formula; space group; system; functional; remark; result
TiNiSi-type YPdAl; -; Alᵢ×, 24-atom cell; TM; -; DOS within ~0.4 eV of E_F 0.556 states/eV per atom
YCuMnGe2; I-4m2; -; PBEsol; -; "DOS within ~0.4 eV of E_F 0.546 states/eV per atom; spin polarisation of the electronic states near the Fermi level -20.19 %; maximum local spin moment 2.891 μ_B"
monoclinic FeAgCuO₄; C2/c; Pb_Ag, 1 in 4; PBEsol; -; "DOS within ~0.4 eV of E_F 0.503 states/eV per atom; spin polarisation of the electronic states near the Fermi level -38.83 %; net spin magnetic moment per cell 6.907 μ_B; maximum local spin moment 1.749 μ_B"
rhombohedral Y₃Mn₃S₈; R-3m; S_Mn× (6-fold site), 28-atom cell; PBEsol; not the ground state; "DOS within ~0.4 eV of E_F 0.224 states/eV per atom; spin polarisation of the electronic states near the Fermi level -16.78 %; net spin magnetic moment per cell 24.29 μ_B; maximum local spin moment 4.122 μ_B"
orthorhombic Y₅Ni₂Te; Fmmm; I_Te, 1 in 4; r2SCAN; -; DOS within ~0.4 eV of E_F 0.885 states/eV per atom
Hf5Ti2C7; P-1; -; optB88-vdW; -; DOS within ~0.4 eV of E_F 0.152 states/eV per atom
Pt2Ni3Pd3Ge4Si4; I4mm; -; r2SCAN; -; "DOS within ~0.4 eV of E_F 0.283 states/eV per atom; mixing energy relative to PtNi₃Ge₂Si₂ and PtPd₃Ge₂Si₂ in the Pmm2 structure 19.08 meV per atom"
rhombohedral TaRe₃S₄Te₄; R3m; Sb_S (next to 3 Re), 1 in 16; HSE06; -; DOS within ~0.4 eV of E_F 0.286 states/eV per atom
Ta2NbCo2Mo4; C2/m; -; EV93; -; "DOS within ~0.4 eV of E_F 0.799 states/eV per atom; spin polarisation of the electronic states near the Fermi level -1.36 %; maximum local spin moment 1.382 μ_B"
monoclinic Ta₆WMo₅; C2/m; Ti_Mo (site 3 of 3), 1 in 10; r2SCAN; -; DOS within ~0.4 eV of E_F 0.803 states/eV per atom
orthorhombic SrPdAuGa₂; Cmme; Pt_Pd, 1 in 6; PBEsol; -; DOS within ~0.4 eV of E_F 0.498 states/eV per atom
FeCo6Ga3; P21/m; -; r2SCAN; -; "DOS within ~0.4 eV of E_F 0.486 states/eV per atom; spin polarisation of the electronic states near the Fermi level -30.56 %; maximum local spin moment 3.057 μ_B"